Relaxed structures from a DFT study of a free-standing (011) film of 8 cation layers cut from polar orthorhombic (Pca21) ZrO2; polar axis c, with 1 H2O taken up on each face per 38 Å² cell

They can include metastable forms, forms that only their symmetry keeps from distorting, and reference structures, such as a clean host or a free molecule. Many lattices were held, and may come from another functional. Learned potentials proposed many of the starting structures, and made any amorphous part.

A film (4 H, 34 O and 16 Zr atoms), relaxed in r2SCAN+rVV10:
54
Lattice="5.2732 0 0 0 7.1749 0 0 0 31.8" pbc="T T F"
H 0.361 6.196 7.007
O 5.254 6.803 7.639
H 3.055 4.415 8.927
Zr 0.187 0.075 9.537
O 4.138 1.721 9.473
O 1.424 1.772 9.487
O 3.651 4.567 9.666
O 1.018 5.221 9.801
Zr 0.181 3.328 9.993
Zr 2.863 1.623 11.113
O 4.048 6.895 11.088
O 1.41 0.057 11.362
Zr 2.477 5.406 11.388
O 1.702 3.369 11.569
O 4.436 2.939 11.661
O 3.809 5.151 13.008
O 1.203 5.402 13.127
Zr 5.096 7.06 13.106
O 3.333 1.067 13.178
Zr 0.159 3.592 13.342
O 0.742 1.591 13.65
O 4.106 3.338 14.853
Zr 2.505 1.714 14.988
O 1.511 3.605 14.981
Zr 2.822 5.259 14.956
O 4.58 6.502 15.023
O 1.871 6.95 15.409
O 3.822 1.475 16.605
O 1.201 1.792 16.77
Zr 5.152 3.438 16.754
O 3.408 4.779 16.86
Zr 0.173 7.116 16.875
O 0.808 5.149 17.212
Zr 2.815 1.642 18.485
O 4.531 2.96 18.549
O 4.112 6.902 18.533
O 1.538 7.138 18.545
Zr 2.469 5.253 18.691
O 1.797 3.303 19.059
O 3.901 4.913 20.24
O 3.753 1.575 20.353
Zr 4.971 6.861 20.441
Zr 5.25 3.174 20.596
O 1.234 5.433 20.572
O 0.994 1.18 20.941
O 3.676 6.853 21.999
O 1.409 3.319 22.064
Zr 2.673 4.937 22.111
Zr 2.626 1.638 22.188
O 3.96 3.264 22.286
O 1.927 5.611 23.765
O 2.24 1.16 24.078
H 2.028 6.497 24.158
H 1.85 1.666 24.793
